DFT results

formula & system & theory & remark & result \\
\hline
Cl in a subsurface interstitial site of stepped Ru(10$\bar{1}$5) & Cl coverage of 1.0 atoms/nm², most favorable site 2.15 to 4.3 Å beneath the surface & rev-vdW-DF2 & metastable, as a structure with a displaced host atom lies over 1 eV lower & greatest distance moved by a host atom 0.90 Å; host-lattice strain energy 4.77 eV \\
O/Ti$_5$Si$_3$(0001) (Si–Ti-terminated surface) & oxygen overlayer of 4.2 atoms/nm² (2 per cell), most loosely bound atom at its most stable binding site, others left adsorbed & rev-vdW-DF2 & - & Δr$_{max}$ of the host atoms (due to all O in the cell) 0.35 Å; energy needed to deform the host lattice to accommodate all O atoms in the cell 0.67 eV \\
transition-state structure for F diffusing into the Rh(110) slab & θ_F = 1.6 atoms/nm², between the lowest energy minima in the depth ranges 0–2.15 Å and 2.15–4.3 Å & rev-vdW-DF2 & - & greatest distance moved by a host atom 0.87 Å; host-lattice strain energy 3.12 eV \\
F/IrSi(011) (Si-terminated surface) & axes b < a < c, the most weakly bound atom of an adsorbed layer of 5.1 F atoms/nm² (4 per cell), with the others left on the surface, most stable site & rev-vdW-DF2 & - & Δr$_{max}$ of the host atoms (due to all F in the cell) 0.21 Å; energy needed to deform the host lattice to accommodate all F atoms in the cell 0.72 eV \\
F in-diffusion saddle point for the mixed Si–Ti termination of TiSi(210) & axes b < c < a, the most weakly bound atom of an adsorbed layer of 5.1 F atoms/nm² (5 per cell), with the others left on the surface, between its most stable site up to 2.15 Å deep and that 2.15 to 4.3 Å deep & rev-vdW-DF2 & - & Δr$_{max}$ of the host atoms (due to all F in the cell) 0.91 Å; energy needed to deform the host lattice to accommodate all F atoms in the cell 4.47 eV \\
atomic C on the W(100) surface & 1.2 C atoms/nm², most stable site & rev-vdW-DF2 & - & greatest distance moved by a host atom 0.41 Å; host-lattice strain energy 0.66 eV \\
N at a subsurface interstitial site of Al-terminated NiAl(100) & N coverage of 1.5 atoms/nm², most favorable site 2.15 to 4.3 Å beneath the surface & rev-vdW-DF2 & - & greatest distance moved by a host atom 0.44 Å; host-lattice strain energy 0.97 eV \\
F in-diffusion saddle point for the mixed Ni–Si termination of NiSi(111) & axes b < a < c, the most weakly bound atom of an adsorbed layer of 10.4 F atoms/nm² (8 per cell), with the others left on the surface, between its most stable site up to 2.15 Å deep and that 2.15 to 4.3 Å deep & rev-vdW-DF2 & the saddle leads to a state with a displaced host atom & Δr$_{max}$ of the host atoms (due to all F in the cell) 0.86 Å; energy needed to deform the host lattice to accommodate all F atoms in the cell 4.00 eV \\